First-principles data

compound & symmetry & functional & result \\
\hline
RhPt$_3$Sb$_8$(001) surface & P2/m, no. 10 & r²SCAN+rVV10 & specific surface energy 1.25 J/m² \\
Rb3Tl7Bi4 & C2/m & r²SCAN+rVV10 & bulk modulus B 26 GPa \\